{"formula": "SrAs2O6", "sg": "P-31m", "case": "p-type transport", "xc": "HSE06 + spin-orbit coupling", "remark": "The holes are so heavy that they may hop rather than move in bands, which the calculation assumes", "thermoelectric power (TEP) at 900 K with doping of 1e+18 per cubic centimetre [μV K⁻¹]": 918, "thermoelectric power (TEP) at 900 K with doping of 1e+19 per cubic centimetre [μV K⁻¹]": 719, "thermoelectric power (TEP) at 900 K with doping of 1e+20 per cubic centimetre [μV K⁻¹]": 521, "thermoelectric power (TEP) at 900 K with doping of 1e+21 per cubic centimetre [μV K⁻¹]": 322}
{"formula": "Cs2CrAs2", "sg": "Ibam", "xc": "r2SCAN + spin-orbit coupling", "orbital magnetic moment of arsenic with spins along c [μB]": 0.012, "μ_orb of Cr (spins ∥ b) [μB]": -0.012, "μ_orb of As (spins ∥ b) [μB]": 0.014}
{"formula": "Sn2VF6", "sg": "C2/c", "xc": "r2SCAN + spin-orbit coupling", "magnetocrystalline anisotropy K [MJ/m³]": 0.023, "MAE [meV per magnetic atom]": 0.020}
{"formula": "K2ZnGe2O6", "sg": "C2221", "xc": "DFT-r2SCAN", "remark": "signs depend on the cell's orientation", "d14 (SHG) [pm/V]": -0.05}
{"formula": "YIrGe2", "sg": "Immm", "case": "193Ir Mössbauer spectroscopy", "xc": "DFT-r2SCAN", "quadrupole splitting ΔEQ of Ir [mm/s]": -2.59, "principal EFG component Vzz at the Ir site [×10²¹ V/m²]": -15.4, "Ir-site field-gradient asymmetry parameter": 0.75}
{"formula": "GST124", "sg": "Pbam", "case": "p-type transport", "xc": "r2SCAN + spin-orbit coupling", "remark": "The undoped crystal's own electrons and holes change the coefficient by 10 μV/K or more up to 10¹⁸ per cm³ at 300 K, up to 10²⁰ at 600 K and up to 10²⁰ at 900 K, and the second set's often at heavier doping and lower temperature too. Those values, of which some even have their sign reversed, hang on the gap, and on giving electrons and holes the same relaxation time. r2SCAN usually makes a gap too narrow. HSE06 gives these bands a gap of 0.38 eV", "thermoelectric power (TEP) at 900 K with doping of 1e+19 per cubic centimetre [μV K⁻¹]": 1}
{"formula": "KI(110) deposited on PtAs2(110)", "xc": "r2SCAN+rVV10 with HSE06 band edges", "hole barrier from the film into the substrate [eV]": -1.92, "electron barrier from the substrate into the film [eV]": 2.15}
{"formula": "melt-quenched amorphous S20Sb24Se28Te28", "xc": "r2SCAN with HSE06's shift", "calculated Tauc band gap [eV]": 1.115, "refractive index at 1550 nm": 3.295}
{"formula": "A15 V3Ga", "sg": "Pm-3n", "xc": "PBE0", "formation enthalpy [eV per atom]": -0.5}
{"formula": "MnNi15Sb4", "sg": "P4/mmm", "xc": "r2SCAN + spin-orbit coupling", "orbital magnetic moment of manganese with spins along c [μB]": 0.015, "orbital moment per Mn atom (M ∥ a) [μB]": 0.016}
{"formula": "Sr3Ca2Pt2", "sg": "C2/m", "xc": "DFT-r2SCAN", "principal EFG component Vzz at the Pt site [×10²¹ V/m²]": 6.00, "Pt-site field-gradient asymmetry parameter": 0.88}
{"formula": "Ba4Hf3O10", "sg": "I4/mmm", "case": "Hf self-interstitial (Hf_i), at the chemical potential limit most favorable to the defect", "xc": "r2SCAN with HSE06 band edges", "E_form (EF at midgap) [eV]": 0.66}
{"formula": "Ni5PtSn2", "sg": "I4/mmm", "xc": "DFT-r2SCAN", "principal EFG component Vzz at the Pt site [×10²¹ V/m²]": -21.4, "Pt-site field-gradient asymmetry parameter": 0.00, "Sn-site field-gradient asymmetry parameter": 0.05}
{"formula": "Pt2Cu2Au", "sg": "Cmmm", "xc": "DFT-r2SCAN", "principal EFG component Vzz at the Pt site [×10²¹ V/m²]": 4.55, "Pt-site field-gradient asymmetry parameter": 0.41}
{"formula": "CsPu3O9", "sg": "Cmmm", "xc": "DFT-r2SCAN", "volume per atom [Å3/atom]": 17}
{"formula": "PtO2(100) deposited on CsPbCl3(110)", "xc": "r2SCAN+rVV10 with HSE06 band edges", "remark": "this method missed its lab check", "electron barrier from the substrate into the film [eV]": -0.44}
{"formula": "BaSn2O3", "sg": "C2/c", "xc": "r2SCAN + spin-orbit coupling", "ratio of electrical conductivity to relaxation time along the highest-conductivity axis at 600 K without doping [×10¹⁸ per Ω m s]": 3e-05, "undoped σ/τ along the second-best conducting axis at 600 K [×10¹⁸ per Ω m s]": 2.8e-05, "intrinsic conductivity per relaxation time σ/τ at 600 K along the least conductive axis [×10¹⁸ per Ω m s]": 2.1e-05}
{"formula": "BaVO2(AsO4)", "sg": "P21/c", "case": "p-type transport", "xc": "HSE06 + spin-orbit coupling", "peak τ-scaled power factor σS²/τ at 900 K [×10¹⁰ W/(m K² s)]": 11}
{"formula": "Y2RhIr", "sg": "P4/mmm", "xc": "DFT-r2SCAN", "principal EFG component Vzz at the Ir site [×10²¹ V/m²]": -1.10, "Ir-site field-gradient asymmetry parameter": 0.00}
{"formula": "Th2Fe17", "sg": "R-3m", "xc": "r2SCAN + spin-orbit coupling", "orbital magnetic moment of thorium with spins along c [μB]": -0.066, "orbital moment per Th atom (M ∥ a) [μB]": -0.069}
{"formula": "alpha-GeTe", "sg": "R3m", "case": "Cr on Ge's site", "xc": "DFT-HSE06", "(0/−1) level relative to the valence band maximum [eV]": 0.48, "(0/−1) level's depth below the conduction band minimum [eV]": 0.24}
{"formula": "HgZn3O4", "sg": "Pmn21", "case": "p-type transport", "xc": "HSE06 + spin-orbit coupling", "thermoelectric power (TEP) at 300 K with doping of 1e+18 per cubic centimetre [μV K⁻¹]": 570, "thermoelectric power (TEP) at 300 K with doping of 1e+19 per cubic centimetre [μV K⁻¹]": 374, "thermoelectric power (TEP) at 300 K with doping of 1e+20 per cubic centimetre [μV K⁻¹]": 202, "thermoelectric power (TEP) at 300 K with doping of 1e+21 per cubic centimetre [μV K⁻¹]": 88}
{"formula": "cobalt pyrophosphate", "sg": "P21/c", "case": "at a temperature of 300 K", "xc": "r2SCAN+U", "anharmonic phonon linewidth as a percentage of phonon frequency (weighted by heat capacity)": 4.6}
{"formula": "I41md NbP(001) on F-43m InSb(100)", "xc": "r2SCAN+rVV10 with HSE06 band edges", "remark": "this method failed a lab check: a barrier's change between two metals on one substrate", "hole Schottky barrier [eV]": 0.29}
{"formula": "Pd2Pt4Au", "sg": "C2/m", "xc": "DFT-r2SCAN", "Pd-site field-gradient asymmetry parameter": 0.19, "principal EFG component Vzz at the Au site [×10²¹ V/m²]": 1.69, "Au-site field-gradient asymmetry parameter": 0.01}
{"formula": "Co4AuAl5", "sg": "P4/mmm", "xc": "r2SCAN + spin-orbit coupling", "magnetocrystalline anisotropy K [MJ/m³]": 0.023, "MAE [meV per magnetic atom]": 0.0044}
{"formula": "MnPd(001)/PrSF(001)", "xc": "r2SCAN+rVV10", "remark": "this method failed a lab check: work of separation", "work of separation (WoS) [J/m²]": 1.51}
{"formula": "EuThF6", "sg": "Cmme", "xc": "r2SCAN+U", "Curie temperature (Tc) [K]": 0.28, "molecular-field ordering temperature [K]": 1.0, "θCW [K]": 1.0, "total magnon bandwidth W_mag [meV]": 0.15}
{"formula": "Mn3Pd3Pt2", "sg": "Cmmm", "xc": "DFT-r2SCAN", "principal EFG component Vzz at the Pt site [×10²¹ V/m²]": 9.72, "Pt-site field-gradient asymmetry parameter": 0.69}
{"formula": "CaMoN3", "sg": "C2/m", "case": "at a temperature of 600 K", "xc": "DFT-r2SCAN", "Λ_median of heat-carrying phonons [nm]": 9.7, "median vg of heat-carrying phonons [km s⁻¹]": 3.4, "median τ of heat-carrying phonons [ps]": 2.7}
{"formula": "InTiSe2", "sg": "R-3m", "xc": "DFT-r2SCAN", "daylight transmittance of a 10 nm film [%]": 44}
{"formula": "Ag2ZnSnTe3S", "sg": "Cm", "xc": "r2SCAN+rVV10", "one-dimensional rms displacement of Ag atoms at 0 K [angstrom]": 0.056, "one-dimensional rms displacement of Zn atoms at 0 K [angstrom]": 0.053, "one-dimensional rms displacement of Sn atoms at 0 K [angstrom]": 0.041, "one-dimensional rms displacement of Te atoms at 0 K [angstrom]": 0.043, "one-dimensional rms displacement of S atoms at 0 K [angstrom]": 0.055}